We ran r²SCAN+rVV10 on 3R-indium monoselenide and found that its a-axis lattice constant is 4.019 Å and its c lattice constant is 25.24 Å. Measurements on it find a = 4.005, c = 24.96 Å (rhombohedral, X-ray diffraction).

We ran MS1 on the (100) surface plane of YPdAuAg in #119 (thickness t = 4.2 Å) and found that its workfunction is 3.95 eV.